Calculated properties

r2SCAN+rVV10//rev-vdW-DF2 gives CCCC(CF₂)O on Al/Cu-terminated η2-CuAl(001) (axis setting b < c < a) (remark: the same calculation in rev-vdW-DF2 missed its lab check) a formation energy (against CH4(g), H2O(g), HF(g) and H2(g)) of 9.57 eV. PBEsol on r2SCAN geometries predicts that an extra strontium atom in amorphous hydrogenated silicon carbide (a-SiC:H) with H content of 42% (charge +2, Fermi level at mid-gap, mean over cells' lowest sites) (remark: not checked against measurements; the glass is a bond-switching model) has a solution energy (against bulk Sr) of 0.63 eV and a solution energy (against a free Sr atom) of -1.18 eV. r2SCAN on HSE06 geometries gives a platinum dopant on a gallium site (Pt_Ga) in zinc-blende GaAs [F4̄3m, no. 216] (charge +1, spin 1, about Cs symmetry, nucleus: As with 4 Ga at 2.45 to 2.46 Å, 6.16 Å from the atom with the most spin, mean of 2 alike) (remark: the ground state is unsure; sensitive to the k-mesh; rough, as it's sensitive to the k-mesh) a quadrupole coupling eQVzz/h of ⁷⁵As of 9.14 MHz. PBEsol on HSE06 geometries gives the oxygen–germanium complex (Oᵢ–Ge_La) in hexagonal La₂O₃ [P3̄m1, no. 164] (charge 0, spin 1/2, about C1 symmetry, nucleus: La with 8 O at 2.39 to 2.82 Å, 2.82 Å from the atom with the most spin, mean of 2 alike) (remark: this charge is never the stable one; the isotropic part lacks core polarization) an isotropic ¹³⁹La hyperfine coupling a of -14.9 MHz and an axial ¹³⁹La hyperfine coupling b (A∥ = a + 2b) of -1.00 MHz.